Simulation summary

Sc$_{6}$RuTeSe (P$\bar{6}$) | HSE (remark: doubtful: it includes the strain energy of another functional's geometry) | ΔH$_{f}$ -0.88 eV atom⁻¹
B1 silver fluoride | PET-MAD-S 1.6 (machine-learned potential) | ΔH$_{f}$ -1.16 eV atom⁻¹; vs expt.: formation enthalpy -204.6 kJ/mol (rock salt (B1), 298.15 K)
Sb$_{3}$AsSe$_{6}$ (P2$_{1}$/m) | rVV10 | ΔH$_{f}$ -0.18 eV atom⁻¹
KScSe2 (R-3m) | GGA-PBEsol | ΔH$_{f}$ -1.64 eV atom⁻¹